Relaxed structures from a DFT study of these cases:
- W on Ga's site with added H near the interface of amorphous SiO2 on β-Ga2O3(-201)
- W on Ga's site near the interface of amorphous SiO2 on β-Ga2O3(-201)

They can include metastable forms and reference structures, such as a clean host or a free molecule. Learned potentials proposed many of the starting structures, and made any amorphous part.

A periodic cell (Ga59HO156Si33W, charge +3, net moment 1 μB), relaxed in r2SCAN:
250
Lattice="10.5862 0 0 0.3246 10.5813 0 0 0 27.0751" pbc="T T T"
Ga 4.115 6.792 0.284
Ga 8.013 0.572 0.351
Ga 10.285 2.871 0.605
Ga 1.778 4.742 0.671
O 9.791 1.095 0.845
O 3.525 5.144 0.886
O 5.833 7.141 0.897
O 8.074 9.375 0.888
O 9.001 6.529 1.062
O 2.075 0.329 1.222
O 1.425 3.029 1.164
Ga 6.395 8.812 1.237
O 10.787 8.869 1.26
O 6.976 1.611 1.422
O 3.054 7.97 1.375
O 4.134 2.366 1.476
O 6.321 4.463 1.467
O 5.16 10.083 1.501
O 9.11 3.827 1.593
O 0.865 5.933 1.717
Ga 4.58 4.069 2.21
Ga 9.056 8.423 2.243
Ga 0.165 0.064 2.259
Ga 5.338 1.191 2.303
Ga 7.469 3.216 2.286
Ga 6.606 6.093 2.327
Ga 2.491 2.074 2.398
Ga 1.493 7.528 2.401
Ga 3.534 9.589 2.366
Ga 9.724 5.428 2.522
O 7.216 7.974 2.961
O 0.81 1.485 3.342
O 1.723 9.287 3.32
O 9.543 10.021 3.265
O 3.505 0.717 3.441
O 3.014 3.638 3.441
O 5.113 5.656 3.413
O 10.066 7.263 3.419
O 5.809 2.857 3.45
O 7.988 5.299 3.457
O 6.358 0.109 3.655
O 8.531 2.279 3.697
O 4.517 8.543 3.686
O 10.711 4.381 3.8
O 2.308 6.536 3.819
Ga 8.048 0.583 4.127
Ga 10.248 2.657 4.18
Ga 1.863 4.798 4.207
Ga 4.048 6.86 4.218
Ga 6.199 9.028 4.186
Ga 5.621 3.048 5.238
Ga 1.56 9.389 5.186
Ga 3.416 0.926 5.26
Ga 7.821 5.164 5.273
Ga 9.986 7.27 5.259
O 5.083 1.398 5.896
O 7.287 3.529 5.93
O 1.046 7.762 5.916
O 3.21 9.843 5.866
O 7.907 0.668 6.043
O 9.468 5.644 5.976
O 8.79 8.449 6.036
O 6.046 9.13 6.042
O 0.411 10.578 6.025
O 2.271 2.11 6.093
O 10.109 2.776 6.086
O 4.471 4.21 6.096
O 1.712 4.895 6.108
O 6.639 6.35 6.055
O 3.881 7.008 6.093
Ga 6.119 0.316 7.04
Ga 5.083 5.745 7.048
Ga 7.24 7.883 7.037
Ga 4.261 8.783 7.025
Ga 9.437 10.009 7.004
Ga 0.721 1.517 7.071
Ga 8.34 2.398 7.056
Ga 2.918 3.632 7.089
Ga 10.554 4.495 7.078
Ga 2.132 6.635 7.064
O 5.493 7.531 8.04
O 7.631 9.618 8.05
O 9.519 1.174 8.1
O 3.324 5.399 8.125
O 4.905 10.293 8.142
O 6.803 1.792 8.194
O 1.125 3.29 8.162
O 8.996 3.892 8.217
O 0.595 6.022 8.183
O 2.766 8.158 8.162
O 10.427 8.942 8.3
O 1.712 0.47 8.356
O 3.914 2.593 8.392
O 6.083 4.713 8.375
O 8.224 6.824 8.409
Ga 9.974 7.241 8.722
Ga 7.792 5.091 8.832
Ga 1.554 9.358 8.841
Ga 3.404 0.91 8.943
Ga 5.615 3.01 8.901
Ga 5.094 7.749 9.775
Ga 7.409 9.941 9.821
Ga 9.329 1.362 9.938
Ga 0.948 3.435 10.005
Ga 3.151 5.523 9.953
O 6.901 8.126 10.446
O 9.115 10.258 10.421
O 4.826 6.056 10.531
O 0.382 1.815 10.621
O 2.599 3.922 10.644
O 9.79 7.314 10.681
O 4.174 8.936 10.733
O 1.318 9.437 10.701
O 5.959 0.308 10.837
O 3.152 1.158 10.785
O 5.558 3.193 10.784
O 7.638 5.209 10.818
O 2.062 6.802 10.767
O 10.337 4.598 11.003
O 8.174 2.357 11.077
W 8.016 7.095 11.492
Ga 10.256 9.294 11.612
Ga 0.605 6.161 11.692
Ga 5.762 4.767 11.788
Ga 2.67 8.409 11.77
Ga 1.479 0.762 11.899
Ga 6.475 1.79 11.896
Ga 8.782 3.913 11.913
H 5.396 6.845 11.929
Ga 3.562 2.808 11.981
Ga 4.618 10.513 11.953
O 8.621 8.699 12.433
O 6.15 6.636 12.536
O 10.389 0.202 12.686
O 2.912 10.04 12.709
O 4.817 1.62 12.766
O 4.214 4.442 12.821
O 0.616 7.861 12.833
O 1.957 2.329 12.94
O 1.445 5.172 13.041
O 8.688 6.117 13.011
O 3.628 7.317 13.069
O 6.996 3.826 13.159
O 5.634 9.445 13.211
O 7.509 0.752 13.332
O 9.693 3.041 13.362
Ga 7.403 9.571 13.545
Ga 9.24 1.269 13.565
Ga 3.122 5.677 13.653
Ga 0.863 3.547 13.75
Ga 5.221 7.837 13.947
Si 0.511 7.931 14.481
O 7.254 7.929 14.534
Si 8.309 6.684 14.559
Si 6.946 3.945 14.84
O 0.827 9.439 14.938
O 1.577 6.891 15.079
O 9.686 7.354 15.066
O 7.726 5.338 15.241
O 0.681 4.221 15.436
O 9.313 0.604 15.485
O 7.633 2.604 15.469
O 5.453 4.037 15.465
O 4.748 7.233 15.544
O 3.093 5.191 15.613
Si 1.446 5.519 15.97
Si 0.53 10.514 16.106
O 1.182 1.204 16.281
Si 8.085 1.36 16.407
O 3.214 2.85 16.395
Si 4.149 4.154 16.411
O 6.907 0.353 16.844
Si 4.806 8.079 16.895
O 3.869 9.423 16.878
O 6.355 8.526 17.154
Si 2.126 2.083 17.319
O 0.902 5.948 17.389
O 0.425 9.656 17.438
O 8.944 1.785 17.674
O 4.438 4.652 17.913
Si 6.755 9.834 18.016
O 4.211 7.215 18.127
O 3.052 1.153 18.223
O 8.096 4.163 18.189
O 1.284 3.03 18.318
Si 3.793 10.198 18.325
O 9.114 6.454 18.721
O 6.449 6.138 18.79
Si 10.733 6.313 18.792
O 5.365 10.201 18.814
Si 8.471 2.756 18.887
Si 4.848 5.933 18.875
Si 0.946 9.288 18.955
O 7.999 9.555 19.004
Si 7.875 5.482 19.121
O 2.53 9.557 19.132
O 0.73 7.726 19.251
O 7.108 2.163 19.525
Si 0.64 3.497 19.759
O 0.537 5.112 19.779
O 9.739 2.856 19.869
O 10.505 10.164 19.851
Si 8.97 9.804 20.3
O 4.295 5.863 20.378
O 7.851 4.981 20.649
Si 6.902 1.568 21.041
O 1.471 3.075 21.047
O 8.011 0.416 21.151
O 5.408 0.985 21.202
O 9.114 8.535 21.289
O 3.283 10.333 21.722
Si 7.278 4.355 22.045
Si 4.377 5.591 22.002
O 7.32 2.739 22.058
Si 4.128 0.834 22.185
O 5.717 4.716 22.219
O 3.515 2.299 22.361
Si 2.317 3.356 22.403
O 3.009 4.816 22.404
O 0.892 8.803 22.52
Si 9.837 8.641 22.754
Si 2.159 9.798 22.83
O 4.521 6.901 22.945
O 8.268 4.914 23.177
O 1.175 0.587 23.351
O 9.268 9.983 23.479
O 4.681 0.398 23.636
O 9.349 7.327 23.563
O 1.368 3.127 23.722
O 3.082 9.199 24.011
Si 8.279 6.224 24.125
O 6.751 6.676 24.24
Si 0.855 1.744 24.404
Si 5.223 7.155 24.421
O 9.861 1.602 24.734
Si 4.416 9.89 24.658
O 5.479 8.716 24.839
Si 8.969 0.218 24.87
O 7.643 0.667 25.65
O 8.719 5.803 25.609
O 4.287 6.544 25.577
O 1.573 1.477 25.858
O 9.932 9.687 25.897
O 3.727 0.007 26.079
O 0.267 7.212 26.313
O 1.819 9.388 26.325
Si 2.232 0.21 26.647
O 10.724 4.616 26.706
Si 0.39 8.773 26.671
Si 9.804 6.032 26.75

A periodic cell (Ga59HO156Si33W, charge +3, net moment 1 μB), relaxed in r2SCAN:
250
Lattice="10.5862 0 0 0.3246 10.5813 0 0 0 27.0751" pbc="T T T"
Ga 4.11 6.812 0.283
Ga 8.011 0.589 0.354
Ga 10.28 2.888 0.607
Ga 1.772 4.761 0.674
O 9.79 1.111 0.852
O 3.519 5.163 0.888
O 5.828 7.159 0.902
O 8.071 9.393 0.898
O 8.993 6.538 1.063
O 2.076 0.341 1.229
O 1.422 3.044 1.163
Ga 6.392 8.829 1.246
O 10.78 8.881 1.27
O 6.976 1.624 1.433
O 3.055 7.986 1.385
O 4.132 2.382 1.481
O 6.316 4.479 1.472
O 5.16 10.101 1.517
O 9.108 3.839 1.604
O 0.865 5.947 1.734
Ga 4.574 4.089 2.211
Ga 0.163 0.081 2.263
Ga 5.335 1.208 2.313
Ga 7.464 3.233 2.291
Ga 6.601 6.111 2.331
Ga 9.051 8.445 2.255
Ga 2.488 2.091 2.399
Ga 1.493 7.546 2.406
Ga 3.533 9.606 2.374
Ga 9.717 5.447 2.525
O 7.21 7.994 2.971
O 0.807 1.504 3.346
O 1.721 9.307 3.328
O 9.54 10.042 3.276
O 3.503 0.737 3.45
O 3.006 3.66 3.44
O 5.109 5.675 3.419
O 10.055 7.281 3.429
O 5.804 2.874 3.456
O 7.981 5.317 3.463
O 6.351 0.128 3.675
O 8.523 2.299 3.709
O 4.513 8.563 3.701
O 10.701 4.403 3.809
O 2.305 6.562 3.833
Ga 8.043 0.603 4.135
Ga 10.242 2.678 4.178
Ga 1.855 4.822 4.203
Ga 4.047 6.879 4.23
Ga 6.195 9.045 4.202
Ga 5.617 3.075 5.242
Ga 1.563 9.409 5.192
Ga 3.424 0.942 5.267
Ga 7.813 5.189 5.279
Ga 9.977 7.292 5.27
O 5.085 1.427 5.913
O 7.283 3.551 5.938
O 1.038 7.787 5.924
O 3.211 9.864 5.883
O 0.082 0.015 6.029
O 9.459 5.665 5.989
O 8.781 8.474 6.049
O 7.901 0.693 6.058
O 2.283 2.13 6.104
O 10.109 2.794 6.088
O 4.47 4.242 6.093
O 1.703 4.914 6.107
O 6.637 6.378 6.07
O 3.884 7.033 6.107
O 6.042 9.152 6.062
Ga 9.436 10.024 7.01
Ga 6.119 0.342 7.052
Ga 0.721 1.542 7.058
Ga 8.335 2.421 7.058
Ga 2.921 3.664 7.086
Ga 10.555 4.516 7.082
Ga 5.082 5.77 7.061
Ga 2.125 6.658 7.063
Ga 7.234 7.909 7.059
Ga 4.263 8.803 7.053
O 9.513 1.188 8.102
O 3.308 5.415 8.116
O 5.491 7.556 8.078
O 7.621 9.652 8.07
O 6.815 1.815 8.242
O 1.125 3.305 8.168
O 8.999 3.901 8.222
O 0.587 6.048 8.181
O 2.761 8.177 8.168
O 4.9 10.333 8.153
O 1.697 0.494 8.349
O 10.418 8.968 8.323
O 3.928 2.64 8.404
O 6.099 4.733 8.37
O 8.219 6.864 8.429
Ga 7.809 5.12 8.821
Ga 9.975 7.262 8.762
Ga 1.555 9.378 8.838
Ga 3.386 0.96 8.908
Ga 5.625 3.047 8.942
Ga 5.116 7.705 9.836
Ga 7.378 10.015 9.829
Ga 9.342 1.347 9.925
Ga 3.114 5.531 9.94
Ga 0.936 3.441 10.011
O 4.798 6.02 10.489
O 6.896 8.209 10.518
O 9.088 10.271 10.459
O 0.373 1.813 10.629
O 2.594 3.923 10.652
O 9.794 7.319 10.703
O 1.341 9.448 10.702
O 3.104 1.198 10.754
O 5.631 3.266 10.824
O 7.706 5.228 10.788
O 2.05 6.806 10.77
O 4.213 8.95 10.755
O 5.94 0.392 10.871
O 10.348 4.6 10.977
O 8.293 2.271 11.319
W 7.968 7.072 11.528
Ga 10.27 9.229 11.586
Ga 0.593 6.151 11.712
Ga 4.216 0.043 11.846
Ga 5.646 4.901 11.8
Ga 2.695 8.392 11.785
Ga 1.452 0.742 11.907
Ga 6.405 1.898 12.002
Ga 8.785 4.053 11.989
Ga 3.479 2.872 12.053
H 6.059 8.986 12.106
O 8.668 8.645 12.479
O 6.358 6.507 12.56
O 10.365 0.169 12.666
O 2.943 10.05 12.701
O 4.729 1.635 12.79
O 0.694 7.857 12.832
O 4.171 4.465 12.883
Ga 9.119 1.402 13.031
O 1.904 2.315 12.96
O 8.893 6.018 12.978
O 3.676 7.294 13.035
O 5.83 9.283 13.01
O 1.437 5.146 13.052
O 6.966 3.717 13.177
O 7.463 0.71 13.395
O 9.681 3.108 13.394
Ga 3.071 5.724 13.724
Ga 7.626 9.523 13.746
Ga 0.844 3.541 13.815
Ga 5.37 7.577 13.802
Si 8.422 6.578 14.518
Si 0.583 7.906 14.482
O 7.358 7.851 14.559
Si 6.961 3.858 14.86
O 0.878 9.405 14.935
O 1.665 6.852 15.059
O 9.773 7.277 15.058
O 7.772 5.261 15.184
O 4.813 7.218 15.445
O 7.644 2.535 15.497
O 5.472 3.984 15.5
O 0.701 4.229 15.49
O 9.232 0.379 15.572
O 3.127 5.164 15.683
Si 1.49 5.512 16.022
Si 0.476 10.452 16.113
O 1.107 1.173 16.282
Si 8.091 1.259 16.401
O 3.197 2.788 16.384
Si 4.16 4.074 16.441
O 6.845 0.319 16.842
Si 4.829 8.022 16.827
O 3.879 9.355 16.847
O 6.365 8.474 17.139
Si 2.091 2.02 17.3
O 0.926 6.005 17.406
O 0.492 9.548 17.43
O 8.912 1.718 17.689
O 4.453 4.545 17.953
O 4.214 7.108 18.014
Si 6.74 9.79 18.009
O 3.01 1.066 18.187
O 8.111 4.138 18.168
O 1.288 2.989 18.315
Si 3.786 10.121 18.3
O 9.111 6.436 18.708
Si 4.851 5.879 18.847
O 6.45 6.098 18.773
Si 10.728 6.298 18.814
O 5.347 10.133 18.81
Si 8.454 2.722 18.869
Si 0.966 9.231 18.964
O 7.994 9.534 18.995
Si 7.88 5.451 19.104
O 2.559 9.462 19.142
O 0.716 7.689 19.336
O 7.077 2.178 19.526
Si 0.623 3.453 19.746
O 0.52 5.066 19.761
O 10.52 10.143 19.823
O 9.723 2.816 19.854
Si 8.981 9.802 20.276
O 4.289 5.881 20.351
O 7.864 4.959 20.635
Si 6.903 1.561 21.035
O 1.445 3.047 21.046
O 8.042 0.434 21.116
O 5.426 0.938 21.214
O 9.106 8.548 21.289
O 3.281 10.318 21.725
Si 7.276 4.348 22.03
Si 4.372 5.592 21.972
O 7.306 2.731 22.063
Si 4.127 0.823 22.175
O 5.716 4.723 22.185
O 3.526 2.298 22.306
Si 2.32 3.345 22.377
O 3.006 4.808 22.366
O 0.88 8.803 22.53
Si 9.822 8.652 22.754
Si 2.153 9.793 22.832
O 4.506 6.892 22.933
O 8.259 4.917 23.166
O 1.173 0.586 23.347
O 9.262 9.999 23.483
O 9.323 7.341 23.564
O 4.645 0.424 23.651
O 1.397 3.122 23.718
O 3.068 9.196 24.021
Si 8.263 6.225 24.117
O 6.73 6.656 24.244
Si 0.871 1.746 24.402
Si 5.208 7.157 24.405
O 9.876 1.612 24.743
Si 4.407 9.889 24.656
O 5.483 8.721 24.8
Si 8.971 0.236 24.872
O 8.711 5.807 25.602
O 4.269 6.572 25.576
O 7.648 0.694 25.654
O 1.594 1.475 25.854
O 9.923 9.702 25.906
O 4.057 10.559 26.096
O 0.253 7.224 26.32
O 1.81 9.392 26.338
Si 2.237 0.209 26.652
O 10.716 4.632 26.714
Si 9.788 6.043 26.747
Si 0.378 8.785 26.678

A periodic cell (Ga59HO156Si33W, charge +3, net moment 1 μB), relaxed in r2SCAN:
250
Lattice="10.5862 0 0 0.3246 10.5813 0 0 0 27.0751" pbc="T T T"
Ga 8.005 0.578 0.349
Ga 4.108 6.795 0.281
Ga 10.274 2.879 0.609
Ga 1.768 4.748 0.675
O 9.782 1.102 0.845
O 3.514 5.149 0.888
O 5.824 7.147 0.896
O 8.066 9.381 0.886
O 8.993 6.538 1.062
O 2.072 0.334 1.219
O 1.415 3.034 1.164
Ga 6.387 8.818 1.241
O 10.78 8.877 1.26
O 6.965 1.616 1.419
O 3.047 7.974 1.373
O 4.124 2.371 1.475
O 6.309 4.469 1.468
O 5.151 10.089 1.501
O 9.096 3.836 1.593
O 0.855 5.939 1.724
Ga 4.569 4.075 2.211
Ga 9.045 8.431 2.245
Ga 0.153 0.07 2.26
Ga 5.328 1.196 2.304
Ga 7.456 3.221 2.284
Ga 6.593 6.1 2.329
Ga 2.482 2.078 2.397
Ga 1.487 7.535 2.403
Ga 3.526 9.595 2.366
Ga 9.71 5.437 2.525
O 7.204 7.983 2.962
O 0.799 1.49 3.342
O 1.714 9.295 3.321
O 9.532 10.029 3.266
O 3.495 0.722 3.441
O 5.798 2.862 3.449
O 3.001 3.645 3.438
O 5.101 5.663 3.416
O 10.051 7.271 3.422
O 7.974 5.308 3.459
O 6.346 0.114 3.659
O 8.518 2.283 3.695
O 4.508 8.55 3.688
O 10.696 4.386 3.798
O 2.299 6.546 3.823
Ga 8.035 0.589 4.132
Ga 10.235 2.662 4.178
Ga 1.848 4.807 4.199
Ga 4.039 6.867 4.225
Ga 6.187 9.034 4.195
Ga 5.607 3.06 5.237
Ga 1.548 9.399 5.187
Ga 3.406 0.93 5.259
Ga 7.804 5.174 5.276
Ga 9.965 7.283 5.263
O 5.07 1.411 5.897
O 7.274 3.536 5.928
O 1.029 7.773 5.914
O 3.198 9.849 5.872
O 0.067 0.003 6.026
O 9.451 5.654 5.977
O 8.77 8.463 6.041
O 7.889 0.679 6.051
O 2.262 2.115 6.096
O 10.094 2.78 6.083
O 4.458 4.229 6.085
O 1.69 4.902 6.099
O 6.625 6.362 6.063
O 3.872 7.021 6.099
O 6.031 9.139 6.052
Ga 6.104 0.331 7.045
Ga 7.223 7.894 7.049
Ga 4.248 8.79 7.044
Ga 9.421 10.016 7.012
Ga 0.7 1.53 7.063
Ga 8.32 2.406 7.062
Ga 2.905 3.65 7.073
Ga 10.54 4.503 7.076
Ga 5.069 5.756 7.055
Ga 2.112 6.647 7.056
O 9.494 1.177 8.111
O 3.295 5.405 8.105
O 5.479 7.543 8.066
O 7.61 9.633 8.059
O 4.886 10.317 8.139
O 6.783 1.807 8.212
O 1.109 3.29 8.161
O 8.987 3.899 8.204
O 0.578 6.031 8.178
O 2.746 8.165 8.163
O 1.684 0.477 8.343
O 10.408 8.947 8.312
O 3.906 2.627 8.385
O 6.081 4.721 8.37
O 8.205 6.846 8.422
Ga 7.792 5.102 8.82
Ga 9.961 7.244 8.751
Ga 1.537 9.365 8.838
Ga 3.374 0.945 8.889
Ga 5.601 3.033 8.93
Ga 5.104 7.693 9.823
Ga 7.39 9.96 9.827
Ga 3.089 5.525 9.927
Ga 9.304 1.346 9.952
Ga 0.923 3.415 10.005
O 9.094 10.24 10.441
O 4.772 6.016 10.483
O 6.888 8.166 10.516
O 0.364 1.789 10.62
O 2.574 3.92 10.642
O 3.115 1.193 10.739
O 9.784 7.282 10.694
O 4.197 8.935 10.744
O 1.322 9.443 10.703
O 5.53 3.238 10.817
O 7.666 5.197 10.789
O 2.028 6.796 10.772
O 5.949 0.341 10.86
O 10.323 4.555 11
O 8.166 2.328 11.12
W 7.966 7.025 11.529
Ga 10.251 9.246 11.595
Ga 0.553 6.144 11.693
Ga 4.214 0.031 11.832
Ga 5.649 4.888 11.759
Ga 2.675 8.389 11.777
Ga 1.438 0.75 11.897
Ga 6.452 1.855 11.943
Ga 8.767 3.906 11.945
Ga 3.534 2.843 11.992
H 5.984 8.918 12.066
O 8.651 8.634 12.456
O 6.345 6.476 12.567
O 10.368 0.162 12.692
O 2.934 10.051 12.686
O 4.778 1.604 12.772
O 0.679 7.869 12.833
O 1.941 2.314 12.935
O 4.183 4.442 12.864
O 1.413 5.156 13.036
O 8.901 6.044 12.986
O 3.655 7.287 13.041
O 5.785 9.242 12.97
O 7.011 3.715 13.159
O 7.492 0.686 13.42
O 9.693 3.007 13.385
Ga 9.232 1.243 13.571
Ga 3.068 5.689 13.663
Ga 7.558 9.497 13.666
Ga 0.854 3.532 13.76
Ga 5.352 7.539 13.802
Si 8.419 6.607 14.508
Si 0.574 7.917 14.476
O 7.327 7.853 14.543
Si 6.985 3.889 14.827
O 0.893 9.418 14.948
O 1.636 6.856 15.061
O 9.749 7.339 15.065
O 7.797 5.279 15.184
O 9.348 0.56 15.499
O 7.667 2.564 15.493
O 5.5 4.019 15.471
O 0.717 4.204 15.452
O 4.811 7.227 15.462
O 3.131 5.173 15.643
Si 1.488 5.497 15.988
Si 0.571 10.486 16.115
O 1.217 1.179 16.288
Si 8.121 1.319 16.42
O 3.26 2.816 16.389
Si 4.191 4.123 16.413
O 6.94 0.306 16.833
Si 4.853 8.048 16.828
O 3.916 9.393 16.844
O 6.399 8.488 17.12
Si 2.173 2.052 17.318
O 0.931 5.958 17.39
O 0.458 9.622 17.442
O 8.97 1.743 17.693
O 4.484 4.605 17.922
O 4.252 7.166 18.047
Si 6.791 9.784 18.005
O 3.098 1.11 18.212
O 8.139 4.144 18.18
O 1.333 3.001 18.317
Si 3.834 10.152 18.302
O 9.146 6.437 18.726
O 6.483 6.118 18.787
Si 10.764 6.296 18.801
O 5.401 10.142 18.803
Si 8.5 2.737 18.888
Si 4.88 5.914 18.853
Si 0.981 9.26 18.96
O 8.037 9.518 18.991
Si 7.908 5.46 19.117
O 2.571 9.513 19.113
O 0.759 7.704 19.277
O 7.126 2.165 19.523
Si 0.677 3.469 19.753
O 0.574 5.083 19.77
O 9.774 2.832 19.864
O 10.54 10.144 19.851
Si 8.999 9.788 20.291
O 4.312 5.884 20.353
O 7.889 4.953 20.643
Si 6.915 1.557 21.033
O 1.506 3.043 21.04
O 8.03 0.407 21.127
O 5.421 0.972 21.192
O 9.13 8.527 21.291
O 3.29 10.328 21.72
Si 7.295 4.342 22.037
Si 4.393 5.593 21.977
O 7.328 2.725 22.058
Si 4.145 0.819 22.182
O 5.734 4.718 22.185
O 3.542 2.287 22.38
Si 2.343 3.343 22.398
O 3.03 4.804 22.373
O 0.898 8.8 22.529
Si 9.842 8.638 22.76
Si 2.167 9.795 22.831
O 4.525 6.892 22.938
O 8.273 4.907 23.176
O 1.185 0.586 23.35
O 9.27 9.983 23.478
O 4.706 0.369 23.626
O 9.348 7.324 23.566
O 1.384 3.127 23.713
O 3.088 9.192 24.01
Si 8.277 6.219 24.124
O 6.747 6.664 24.233
Si 0.863 1.747 24.399
Si 5.22 7.142 24.419
O 9.867 1.606 24.722
Si 4.424 9.881 24.658
Si 8.972 0.225 24.867
O 5.476 8.699 24.854
O 7.646 0.677 25.645
O 8.713 5.805 25.61
O 4.282 6.529 25.574
O 1.575 1.48 25.855
O 9.933 9.696 25.897
O 3.728 0.01 26.072
O 0.26 7.219 26.315
O 1.818 9.391 26.324
Si 2.233 0.214 26.644
O 10.716 4.624 26.709
Si 0.387 8.78 26.672
Si 9.796 6.039 26.752
